DFT results

r2SCAN+rVV10 gives the (0001) surface plane of rhombohedral Fe$_{2}$Co$_{2}$Ge (space group R-3m) (12.4 Å thin film) a density of states within about 0.2 eV of the Fermi level of 0.430 states/eV per atom, a spin polarisation near the Fermi level of -20.44 % and a largest spin moment on one atom of 3.152 μB. GGA-PBEsol gives the (110) surface plane of tetragonal AuZn$_{4}$Ga (space group P4/mmm) (7.3 Å thin film) (remark: doubtful) a density of states within about 0.2 eV of the Fermi level of 0.243 states/eV per atom.